First-principles data

Within transition-state theory on rev-vdW-DF2//r²SCAN+rVV10, the reaction Ta(NMe2)5 → C10H29N5Ta* + H* (by C-H scission; Ta(NMe2)5 = pentakis(dimethylamido)tantalum) at a full inhibitor layer of bis(dimethylamino)dimethylsilane (bound by SiMe2(NMe2)2 → SiC6H17N2* + ½ H2; 1.9 per nm²) on pristine Ru(0001) (1.57 nm² cell, gas at 10 Pa) (remark: not checked against measurements; a product has no bond to the surface, and might desorb; an unconfirmed saddle; the inhibitors move aside, over an unknown barrier; with estimated vibrations) is found to have a log10(k_rev/s⁻¹) at 250 °C of 5.6.

Within transition-state theory on r²SCAN+rVV10, the reaction [C2H5O]* + Mo(NtBu)2(NMe2)2 → NMe2* + [C2H5O]Mo(NtBu)2(NMe2) (Mo(NtBu)2(NMe2)2 = bis(tert-butylimido)bis(dimethylamido)molybdenum) at a full inhibitor layer of ethanol (bound by EtOH + OH* → C2H5O* + H2O; 5.4 per nm²) on a-Al2O3 (7.2 OH/nm²) (1.11 nm² cell, gas at 10 Pa) (remark: not checked against measurements; from a constrained structure, not a true saddle; in the adsorbed product the ligand only bridges to the surface; one patch of a glass that a learned potential made; the constraint may raise the top; the products lie above the transition state; the slab has a lower form; with estimated vibrations) is found to have a log10(k_rev/s⁻¹) at 250 °C of 9.0.

The reaction [C5H7O2]* + WCl5 → Cl* + [C5H7O2]WCl4* at a full inhibitor layer of acetylacetone (enol) (bound by Hacac → C5H7O2* + ½ H2; 2.7 per nm²) on pristine W(110) (1.48 nm² cell, gas at 10 Pa) was studied in transition-state theory on r²SCAN+rVV10 (remark: not checked against measurements; from a constrained structure, not a true saddle; the top may be a constrained point on the way into the layer; with estimated vibrations), where its log10(k_rev/s⁻¹) at 400 °C equals 7.0.

Within transition-state theory on ωB97M-V//r²SCAN+rVV10, the reaction O-H* + WCl5 → O-WCl4* + HCl on a-HfO2 (6.7 OH/nm²) (1.19 nm² cell, gas at 10 Pa) (remark: r2SCAN+rVV10 missed its lab check on sticking probabilities; a higher saddle may lie on the way; one patch of a glass that a learned potential made; other bonds change too; the saddle may be that of another motion; with estimated vibrations) is found to have a log10(k_rev/s⁻¹) at 250 °C of 12.5 and a log10 of the reaction probability per surface collision at 250 °C of 0.0.

The reaction MoCl5 → MoCl4* + Cl* at a full inhibitor layer of butanoic acid (bound by nPrCOOH → C4H7O* + O* + ½ H2; 3.9 per nm²) on pristine Mo(110) (1.54 nm² cell, gas at 10 Pa) was studied in transition-state theory on rev-vdW-DF2//r²SCAN+rVV10 (remark: not checked against measurements; from a constrained structure, not a true saddle; other bonds change too; the inhibitors move aside, over an unknown barrier; the top may be a constrained point on the way into the layer; with estimated vibrations), where its log10(k_rev/s⁻¹) at 400 °C equals 10.9.

The reaction HfCl4 → HfCl3* + Cl* at a full inhibitor layer of ethanol (bound by EtOH → C2H5O* + ½ H2; 4.7 per nm²), less one molecule per cell, on pristine Cu(111) (1.48 nm² cell, gas at 10 Pa) was studied in transition-state theory on rev-vdW-DF2//r²SCAN+rVV10 (remark: not checked against measurements; the inhibitors move aside, over an unknown barrier; with estimated vibrations), where its log10(k_rev/s⁻¹) at 250 °C equals 11.5.

Within transition-state theory on rev-vdW-DF2//r²SCAN+rVV10, the reaction [CH3O]* + Mo(NtBu)2(NMe2)2 → NMe2* + [CH3O]Mo(NtBu)2(NMe2) (Mo(NtBu)2(NMe2)2 = bis(tert-butylimido)bis(dimethylamido)molybdenum) at a full inhibitor layer of trimethoxy(propyl)silane (bound by Si(nPr)(OMe)3 → SiC5H13O2* + CH3O*; 1.7 per nm²) on bare TiN(100) (1.78 nm² cell, gas at 10 Pa) (remark: not checked against measurements; a higher saddle may lie on the way; an unconfirmed saddle; with estimated vibrations) is found to have a log10(k_rev/s⁻¹) at 250 °C of 3.4 and a log10 of the reaction probability per surface collision at 250 °C of -25.0.

The reaction O-H* + HfCpCl3 → O-Hf(C5H5)Cl2* + HCl (HfCpCl3 = trichloro(cyclopentadienyl)hafnium) on β-Si3N4(0001) with 6.0 OH/nm² and 6.0 NH/nm² (1.50 nm² cell, gas at 10 Pa) was studied in transition-state theory on ωB97M-V//r²SCAN+rVV10 (remark: r2SCAN+rVV10 missed its lab check on sticking probabilities; the slab has a lower form), where its log10(k_rev/s⁻¹) at 250 °C equals 11.5 and its log10 of the reaction probability per surface collision at 250 °C equals -4.1.